Computed values

crystal	system	theory	remark	infrared band strength per cell for out-of-plane polarisation [km/mol]
α-cristobalite SiO₂(101) with a single-silanol density of 4.9 nm⁻²	band of the Si-O stretch of OH bonded to Si (one mode per cell) at the reacting site after the step O-H* + RuCp2 → O-Ru(C5H5)* + CpH, in-plane cell area of 1.6 nm²	rev-vdW-DF2	not checked against measurements; the product may have lower forms	43